Simulation summary

Task: estimate the HSE06 (partly with r2SCAN force constants) + T-matrix and Boltzmann transport result for Y_Si in zinc blende SiC (defect charge -1, conc. 1E20 cm-3, temp. 300 K, relaxation-time approx., w/o free-carrier scattering) (remark: the same calculation in r2SCAN missed its lab check on dopants that give free carriers; the defect's scattering is probably a little low; may not be converged in the phonon mesh; from a small supercell, whose images affect the defect strongly).
Answer: frequency below which phonons carry 50% of the heat 2.4 THz and mean free path below which phonons carry 50% of the heat 920 nm